At the r2SCAN shifted to the HSE06 gap level, NaBiZn₂F₈ in Cmmm, orthorhombic shows a na(589 nm) of 1.60, a refractive index nb at 589 nm of 1.58 and a c-axis refractive index at 589 nm of 1.61.
At the r2SCAN level, CuPd₂S₄ in Fd3̄m, cubic (remark: metallic, and in good metals electrons carry most of the heat) shows a Pugh's ductility index (B/G) of 3.38, a compressional wave velocity of 5.15 km/s, a transverse speed of sound of 2.37 km/s, an average sound speed v_avg of 2.67 km/s, a Debye temp. of 306 K and a κ_min of 0.82 W m-1 K-1.
At the r2SCAN level, U₂Co₂Sn in P4/mbm, tetragonal shows a U 6d partial density of states at the Fermi level per eV per U atom of 0.47, a U 5f partial density of states at the Fermi level per eV per U atom of 1.33, a Co 3d partial density of states at the Fermi level per eV per Co atom of 0.45, a Sn 5s partial density of states at the Fermi level per eV per Sn atom of 0.017 and a Sn 5p partial density of states at the Fermi level per eV per Sn atom of 0.22.
According to r2SCAN, ThMoB₄ in Cmmm, orthorhombic has a volume-normalized absorption cross section of a small nanosphere in water (400–700 nm) of 10 μm²/μm³ and a volume-normalized absorption cross section of a small nanosphere in water (700–1350 nm) of 4.7 μm²/μm³.
According to r2SCAN, SrCu₂O₃ in Cmmm, orthorhombic has an average Bader volume of Sr of 15.8 Å^3, an average Bader volume of Cu of 12.2 Å^3 and an average Bader volume of O of 13.0 Å^3.
According to r2SCAN+U+rVV10, (NH₄)₂CrF₅ in Pnma, orthorhombic has a ΔEf of -1.51 eV/atom.
According to r2SCAN, Mg2ScHf3N6 in C2/m has a G-modulus of 163 GPa, a modulus of elasticity of 391 GPa, a ν of 0.20, a calculated density of 8.75 g/cm^3, a hydrostatic bulk modulus of 215 GPa and an AU of 0.14.
According to r2SCAN, Ca₂Ir₂ZnGa₃ in Cm, monoclinic has an Ir 5d electron count per atom (filled states) of 8.4, a centroid of the occupied Ir 5d PDOS (EF = 0) of -2.58 eV, a Zn 3d electron count per atom (filled states) of 10, a centroid of the occupied Zn 3d PDOS (EF = 0) of -7.25 eV, a Ga 4s electron count per atom (filled states) of 1.3 and a centroid of the occupied Ga 4s PDOS (EF = 0) of -6.57 eV.
At the r2SCAN+rVV10 level, CdThBr6 in R-3 shows an EFG Vzz (Cd) of -0.083 ×10²¹ V/m², an electric field gradient asymmetry η at the cadmium nucleus of 0.00, an EFG Vzz (Th) of -3.12 ×10²¹ V/m², an electric field gradient asymmetry η at the thorium nucleus of 0.00, an abs(CQ) for Th of 234 MHz and a highest pure quadrupole resonance frequency of thorium of 70.3 MHz.
According to HSE06, HfBr3 in P63/mcm has a calculated Eg (with SOC) of 0.00 eV.
According to r2SCAN, SrCo₂In₉ in P6/mmm, hexagonal has a density of states at the Fermi level of 0.21 per eV per atom.
According to r2SCAN, YMgPt₄ in F4̄3m, cubic has a volume-normalized absorption cross section of a small nanosphere in water (400–700 nm) of 15 μm²/μm³ and a volume-normalized absorption cross section of a small nanosphere in water (700–1350 nm) of 5.5 μm²/μm³.
At the r2SCAN+U+rVV10 level, Tl₂InVBr₆ in P1̄, triclinic shows a Tl 6s electron count per atom (filled states) of 2.0, a DOS-weighted average of E − E_VBM over occupied Tl 6s states of -4.27 eV, a Tl 6p electron count per atom (filled states) of 0.8, an In 5s electron count per atom (filled states) of 1.9, a DOS-weighted average of E − E_VBM over occupied In 5s states of -2.44 eV and an In 5p electron count per atom (filled states) of 0.9.
At the r2SCAN+rVV10 level, Fr₂NaBi in P6₃/mmc, hexagonal shows a ΔEf of -0.47 eV/atom.
At the r2SCAN level, AgCuSn2S4 in Fmm2 shows a volume-normalized absorption cross section of a small nanosphere in water (400–700 nm) of 15 μm²/μm³ and a volume-normalized absorption cross section of a small nanosphere in water (700–1350 nm) of 4.2 μm²/μm³.
At the r2SCAN + SOC level, La₂MgN₂I₂ in I4/mmm, tetragonal shows a hole-band spin splitting of 0.00 meV, a VB spin-splitting coefficient α of 0.00 eV Å, a conduction band spin-splitting energy of 0.00 meV and a spin-splitting parameter α of the conduction band of 0.00 eV Å.
At the r2SCAN + SOC level, SnBr₄ in P2₁/c, monoclinic shows a hole-band spin splitting of 0.00 meV, a VB spin-splitting coefficient α of 0.00 eV Å, a conduction band spin-splitting energy of 0.00 meV and a spin-splitting parameter α of the conduction band of 0.00 eV Å.
At the r2SCAN+rVV10 level, KUS₂ in R3̄m, rhombohedral shows a shortest U–S bond length of 2.82 Å and a shortest K–S bond length of 3.17 Å.
At the r2SCAN level, Sr₂NiRh₄Sn₃ in P4̄m2, tetragonal shows a DOS at the Fermi level (SOC included) of 0.54 per eV per atom.
According to r2SCAN, PdRh₅Te₈ in F4̄3m, cubic has a ΔEf of -0.44 eV/atom.
At the r2SCAN level, TiV3 in P4/nmm shows a density of states at the Fermi level of 1.14 per eV per atom.
At the r2SCAN+U level, PuVO₅ in C2/c, monoclinic shows a Pu 6d electron count per atom (filled states) of 1.4, a DOS-weighted average of E − E_VBM over occupied Pu 6d states of -3.44 eV, a Pu 5f electron count per atom (filled states) of 4.6, a DOS-weighted average of E − E_VBM over occupied Pu 5f states of -2.05 eV, a V 3d electron count per atom (filled states) of 2.9 and a DOS-weighted average of E − E_VBM over occupied V 3d states of -3.58 eV.
According to r2SCAN, Ba2MgSn7 in P-4m2 has an abs(CQ) for Mg of 0.439 MHz and a highest pure quadrupole resonance frequency of magnesium of 0.132 MHz.
According to r2SCAN, YNi₂RuB in P4/mmm, tetragonal has a mean Bader effective charge QB of Y of 1.66 e, a mean Bader effective charge QB of Ni of -0.29 e, a mean Bader effective charge QB of Ru of -0.65 e and a mean Bader effective charge QB of B of -0.43 e.